DFT results

| compound | functional | remark | electron barrier height [eV] | hole barrier height [eV] |
|---|---|---|---|---|
| cubic ZnS(100) with a cubic ThN(100) overlayer, lattice match 2 | r2SCAN+rVV10 with HSE06 band edges | this method failed a lab check: a barrier's change between two metals on one substrate | 0.822 | 2.58 |